We ran r²SCAN+U shifted to the HSE06 gap on Cu3Co3Te2O12 [I213] and found that its direct absorption edge (α = 10 μm⁻¹) is 2.87 eV, its direct optical absorption coefficient α at λ = 589 nm is 0.00 per μm and its limiting efficiency of a 0.5-micrometre-thick solar cell based on the direct absorption spectrum is 5.6 %.

We ran r²SCAN+rVV10 on the sodium cadmium uranium selenide Na3Cd2USe6 [C2/m] and found that its theoretical bandgap is 1.18 eV.